Computed values

Q: What does GGA-PBEsol give for tetragonal Mn2AuZn in P4/mmm (+2.25% shear strain between [001] and [110])?
A: The magnetic moment per atom is 0.00 Bohr magnetons per atom.

Q: What does r²SCAN give for double perovskite Sr2InTaO6?
A: The total energy with respect to the C2/m structure is -4.15 meV atom⁻¹.

Task: estimate the WC result for In3AlO6 in R3 (remark: doubtful: it includes the strain energy of another functional's geometry).
Answer: formation energy per atom -1.97 eV per atom

Q: What does r²SCAN give for Ga3As2Sb in Cm (remark: doubtful: it includes the strain energy of another functional's geometry)?
A: The formation energy per atom is -0.35 eV per atom.